First-principles data

| Formula | Symmetry | Case | Functional | Remark | Result |
|---|---|---|---|---|---|
| InGeSb2 | R-3m | using the InSnSb2 cell parameters | OFR2 | - | average DOS within approximately ±0.2 eV of the Fermi level 0.597 states/eV per atom; ⟨v_F⟩ 8.920 10⁵ m/s |
| intermetallic ZnZrNi2 | P4/mmm | - | r²SCAN | - | average DOS within approximately ±0.2 eV of the Fermi level 0.678 states/eV per atom; ⟨v_F⟩ 3.710 10⁵ m/s; Drude ħω_p (rms average over x, y and z) 4.923 eV; unscreened plasma energy in the basal plane 5.090 eV; Drude plasma frequency for light polarized along c 4.569 eV; ρ_0λ averaged over transport directions 9.556 10⁻¹⁶ Ω m² |
| intermetallic BaAgGa3 | I4mm | - | OFR2 | - | average DOS within approximately ±0.2 eV of the Fermi level 0.414 states/eV per atom |
| Mg2Ni4AsP3 | Amm2 | +1.8% shear strain between [100] and [001] | LDA | - | average DOS within approximately ±0.2 eV of the Fermi level 0.418 states/eV per atom; strain energy per atom 0.423 meV atom⁻¹; shear stress τ 0.565 GPa |
| InB4N2As3 | R3m | - | revTPSS | - | average DOS within approximately ±0.2 eV of the Fermi level 0.133 states/eV per atom |
| intermetallic CoPt2 | Immm | - | PBEsol+SOC | - | average DOS within approximately ±0.2 eV of the Fermi level 1.083 states/eV per atom; maximum local spin moment 1.907 μB; maximum magnitude of the site-projected orbital moment 0.053 μB |
| intermetallic ScMgAl | Imma | - | HISS | - | average DOS within approximately ±0.2 eV of the Fermi level 0.579 states/eV per atom; Hill-averaged shear modulus G_H 50.10 GPa; VRH Young's modulus 121.0 GPa; Poisson's ratio (Voigt–Reuss–Hill average) 0.208; polycrystalline longitudinal elastic wave velocity v_l 7.201 km s⁻¹; polycrystalline transverse sound velocity 4.373 km s⁻¹ |
| Si4GeSn3 | P2 | +1.2% uniaxial strain along [001] | PBEsol | - | average DOS within approximately ±0.2 eV of the Fermi level 0.042 states/eV per atom; strain energy per atom 0.844 meV atom⁻¹; uniaxial stress (+ tensile, − compressive) 0.905 GPa |
| Ti5Si | Cmmm | - | PBEsol | doubtful: it relaxed to a cell whose proportions differ from the given one's by over 8% | average DOS within approximately ±0.2 eV of the Fermi level 1.351 states/eV per atom |
| silver palladium oxide (AgPdO2) | Pmmm | using the AgCuO2 cell parameters | LDA | - | average DOS within approximately ±0.2 eV of the Fermi level 0.368 states/eV per atom; ⟨v_F⟩ 3.452 10⁵ m/s |
| barium chromium nickel arsenide (BaCrNiAs2) | I-4m2 | +3.6% biaxial strain parallel to (100) | LDA | - | average DOS within approximately ±0.2 eV of the Fermi level 0.596 states/eV per atom; spin polarisation near the Fermi level 69.49 %; maximum local spin moment 2.163 μB |
| copper germanium sulfide | Imm2 | +2.4% [001] uniaxial strain, lateral dimensions fixed | optB88-vdW | - | average DOS within approximately ±0.2 eV of the Fermi level 0.092 states/eV per atom |
| hafnium titanium aluminum boride (HfTi2AlB) | P4/mmm | using the HfTi2InB cell parameters | r2SCAN+SOC | - | average DOS within approximately ±0.2 eV of the Fermi level 0.563 states/eV per atom |
| Sc3Rh2Pt | P4/mmm | - | rev-vdW-DF2 | doubtful | average DOS within approximately ±0.2 eV of the Fermi level 0.479 states/eV per atom |
| Ta2GeC | P63/mmc | - | OFR2 | - | average DOS within approximately ±0.2 eV of the Fermi level 0.302 states/eV per atom |
| MnPt4 | I4/m | - | WC | not the ground state | average DOS within approximately ±0.2 eV of the Fermi level 1.316 states/eV per atom; spin polarisation near the Fermi level 10.19 %; maximum local spin moment 3.758 μB |
| tungsten diarsenide | C2/m | -1.2% biaxial strain parallel to (010) | LDA | - | average DOS within approximately ±0.2 eV of the Fermi level 0.397 states/eV per atom |
| samarium gallium selenide (SmGaSe2) | Pm | - | PBEsol | - | average DOS within approximately ±0.2 eV of the Fermi level 2.200 states/eV per atom; ⟨v_F⟩ 0.738 10⁵ m/s; spin polarisation near the Fermi level 86.37 %; maximum local spin moment 5.430 μB |
| intermetallic AuIn | P63/mmc | - | HSEsol+SOC | - | average DOS within approximately ±0.2 eV of the Fermi level 0.375 states/eV per atom; ⟨v_F⟩ 11.25 10⁵ m/s |
| scandium gallium oxide (Sc3GaO) | Pmmm | - | vdW-DF3-opt2 | - | average DOS within approximately ±0.2 eV of the Fermi level 0.547 states/eV per atom; relative energy vs. the Pm-3m polymorph 93.60 meV atom⁻¹ |
| intermetallic Ca3Mg | Pm-3m | - | HISS | - | average DOS within approximately ±0.2 eV of the Fermi level 0.799 states/eV per atom; ⟨v_F⟩ 5.111 10⁵ m/s |
| barium calcium copper silicide (BaCaCu4Si4) | Cmmm | using the BaCaAu4Si4 cell parameters | SCAN | - | average DOS within approximately ±0.2 eV of the Fermi level 0.376 states/eV per atom |
| titanium tantalum carbide (Ti4TaC4) | I4/m | - | OFR2 | - | average DOS within approximately ±0.2 eV of the Fermi level 0.409 states/eV per atom |
| LiMn3S4F2 | P-3m1 | -2% uniaxial strain along [11-20] | LDA | - | average DOS within approximately ±0.2 eV of the Fermi level 0.395 states/eV per atom; spin polarisation near the Fermi level 61.98 %; maximum local spin moment 4.199 μB |
| intermetallic Ta3NbW2Cu2 | Pmm2 | - | r²SCAN | - | average DOS within approximately ±0.2 eV of the Fermi level 0.837 states/eV per atom |
| Sn2SiGe2 | R3m | - | rev-vdW-DF2 | - | average DOS within approximately ±0.2 eV of the Fermi level 0.106 states/eV per atom |
| TaMoRhPt | Pmmm | - | BEEF-vdW | - | average DOS within approximately ±0.2 eV of the Fermi level 0.574 states/eV per atom; ⟨v_F⟩ 5.681 10⁵ m/s |
| intermetallic In4LaY | F-43m | - | PBEsol | - | average DOS within approximately ±0.2 eV of the Fermi level 0.575 states/eV per atom; Hill-averaged shear modulus G_H 33.44 GPa; VRH Young's modulus 85.67 GPa; C11 115.0 GPa; C12 40.21 GPa; C44 31.03 GPa |
| intermetallic Lu3RhNi2 | P4/mmm | - | r²SCAN | - | average DOS within approximately ±0.2 eV of the Fermi level 0.540 states/eV per atom |
| VWGe4 | C2/m | - | r2SCAN+SOC | - | average DOS within approximately ±0.2 eV of the Fermi level 0.360 states/eV per atom |
| CoSi2 | P4/mmm | - | SCAN | - | average DOS within approximately ±0.2 eV of the Fermi level 0.397 states/eV per atom; ⟨v_F⟩ 3.946 10⁵ m/s; spin polarisation near the Fermi level -60.55 %; maximum local spin moment 0.509 μB |
| copper gallium tungsten oxide (CuGaW2O6) | R3 | -0.8% biaxial strain parallel to (0001) | AM05 | - | average DOS within approximately ±0.2 eV of the Fermi level 0.499 states/eV per atom |